Simulation summary

Calculations on rhombohedral La2RhSe (R-3m, rhombohedral) with HSE06 hybrid DFT yield a calculated band gap of 0.00 eV.
With r2SCAN meta-GGA, we obtain for MnNi4Si2Ge4 (I-42m) a net magnetic moment μ of 0.40 μB per atom.
With DD-RSH-CAM, we obtain for cubic Mg6SiO8 (Fm-3m, cubic) a calculated widest band gap in the vicinity of the Fermi level of 9.139 eV and a calculated gap between the highest occupied and lowest unoccupied levels of 9.139 eV.
Calculations on Zn at the Si position (ZnSi) in hexagonal YSi2 (1/16 substitution) with r2SCAN meta-GGA yield a DOS within ~0.4 eV of EF of 0.468 states/eV per atom.
Calculations on hexagonal CaNi2Zn3 (P6/mmm, hexagonal) with r2SCAN+rVV10 (remark: doubtful) yield a DOS within ~0.4 eV of EF of 0.437 states/eV per atom.
With HSE06 hybrid DFT, we obtain for a (101) film of Co2PtNi2Al5 (about 8 Å thick (on the ordered crystal's own axes), with Si for the outermost Al) (remark: doubtful) a work function Φ of 4.42 eV.
Calculations on orthorhombic La2Rh2Au (Cmmm, orthorhombic) with GGA-PBEsol yield a lowest optical phonon frequency at Γ (imaginary shown as negative) of 56.60 cm-1.
Calculations on Li substituting for Bi in Bi2O2Te (I4/mmm) (1 in 10) with GGA-PBEsol yield an a of 3.904 Å, a unit-cell edge length c of 13.16 Å, an average distance from the dopant site to its 4 nearest neighbors of 2.064 Å and a relative change in volume per atom of 0.945 %.
Calculations on Mg at the Ca position (MgCa) in tetragonal ordered Sr0.5Ca0.5NbO3 (I-42m, tetragonal) (1/4 substitution) with SG4 yield a DOS within ~0.4 eV of EF of 0.311 states/eV per atom.
With HSE06 hybrid DFT, we obtain for rhombohedral MgNiO3 (R-3, rhombohedral) an E_f of -1.56 eV atom⁻¹.
Calculations on Ti at the Au position (TiAu) in A15 Ta3Au (Pm-3n, cubic) (1/8 substitution) with PET-MAD-S 1.6 (machine-learned potential) yield a substitutional energy of -0.34 eV.
Calculations on rhombohedral BaZn2Al (R3m, rhombohedral) with r2SCAN meta-GGA yield a cell volume per atom of 25.2 Å³/atom.
With r2SCAN meta-GGA, we obtain for a (110) film of MnFe2PdNi2 (about 7 Å thick, with Pt for the outermost Mn) a DOS within ~0.2 eV of EF of 0.698 states/eV per atom, a spin polarisation near the Fermi level of -57.58 % and a largest on-site spin moment of 3.983 Bohr magnetons.
With GGA-PBEsol, we obtain for a neutral Mg vacancy (site 3 of 3) in Mg3PdCu (Cmcm) (30-atom cell) a DOS within ~0.4 eV of EF of 0.355 states/eV per atom.
Calculations on the (110) surface of CaAuInGa (Cmc21) (8.3 Å film) with r2SCAN meta-GGA yield a work function Φ of 2.99 eV.
With DD-r2SCANH, we obtain for alpha-cristobalite GeO2 a calculated widest band gap in the vicinity of the Fermi level of 7.386 eV and a calculated gap between the highest occupied and lowest unoccupied levels of 7.386 eV. In the lab, GeO2 (rutile, P42/mnm) shows a band gap of 4.68 eV.